Calculated properties

When Rh3OsW2 in Pmn2_1 is calculated with DFT (r2SCAN), the rigidity modulus is 162 GPa and the Young's modulus is 416 GPa.

We ran DFT (r2SCAN) on GaVB in Cmcm and found that its density ρ is 6.65 g/cm3, its formation energy with respect to competing phases is 176 meV/atom, its E_coh is 4.99 eV/atom and its density of states at the Fermi level is 0.45 per eV per atom.

We ran r2SCAN+DMFT at 600 K with a fixed double counting, paramagnetic on MnFeB2 in Pmc21 (double counting: fixed, kelvin: 600) and found that its DMFT spectral gap in the paramagnetic state is 0.0 eV and its highest DMFT-calculated instantaneous local moment along the quantization axis is 2.20 μB.

When SnCa2SrTe4 in R-3m is calculated with r2SCAN+rVV10, the density ρ is 4.97 g/cm3, the formation energy with respect to competing phases is 20 meV/atom and the E_coh is 4.01 eV/atom.

We ran DFT (r2SCAN) on AuVTaC in P-3m1 and found that its bulk elastic modulus is 202 GPa.

When 1T-niobium ditelluride is calculated with r2SCAN+rVV10 (remark: the magnetic order is undecided), the magnetic moment is 0.00 Bohr magnetons per atom.

We ran DFT (r2SCAN) on TiZn2Ge2O8 in Cmc2_1 and found that its volume per atom is 10.4 Å³ per atom.

When H in an interstitial position (H_{i}) in Mg7Y2 in R3m is calculated with DFT (r2SCAN), the change in total magnetic moment of the cell on adding one H atom is 0.00 μB.

When ThCoH2 in Cmcm is calculated with DFT (r2SCAN), the ΔHf is -0.39 eV/atom.

We ran DFT (r2SCAN) on Sr3BaTe2Se2 in R3m and found that its bulk elastic modulus is 38 GPa.

We ran DFT (PBEsol) on In5Ba2B4N4 in P-6m2 and found that its ΔHf is -0.80 eV/atom.

We ran DFT (r2SCAN) on the (111) surface of Sc6InGa in Fm-3m and found that its surface energy per unit area is 1.24 J/m².

When OsMoB2 in Pmc2_1 is calculated with DFT (r2SCAN), the magnetic moment is 0.00 Bohr magnetons per atom.

We ran DFT (r2SCAN) on PdY in Pnma and found that its rigidity modulus is 28 GPa and its Young's modulus is 75 GPa.

We ran DFT (r2SCAN) on a TlGa9O10H10F20(21-2) slab in P-1 and found that its surface energy per unit area is 0.65 J/m².

We ran DFT (r2SCAN) on VHfO4 in Cmmm and found that its density ρ is 7.27 g/cm3, its formation energy with respect to competing phases is 98 meV/atom and its E_coh is 6.86 eV/atom.